formula	case	method	remark	Al 2p3/2 CLS relative to the substrate component [eV]
clean α-Al<sub>2</sub>O<sub>3</sub>(0001) slab	surface Al atom (bonded to 3 O, and to F of the adsorbate; 0.2 Å above the adsorbate-free surface's top heavy atom) beside intact adsorbed CHF3, θ = 0.73 nm⁻²	PBEsol ΔSCF on r2SCAN+rVV10 geometries	its lab check passed, but had no case like this	0.44